When NiPd2Zn in Fm-3m, no. 225 (on the lattice of NiAu2Zn) is calculated with optB88-vdW, the density of states within about 0.2 eV of the Fermi energy is 1.218 states/eV per atom, the average band velocity magnitude at EF is 1.703 10⁵ m/s, the degree of spin polarisation around EF is -73.76 % and the maximum site-projected spin moment is 0.587 μB. When 1T-TaSe2 is calculated with HSE06+D3(BJ), the density of states within about 0.2 eV of the Fermi energy is 0.374 states/eV per atom and the average band velocity magnitude at EF is 7.121 10⁵ m/s.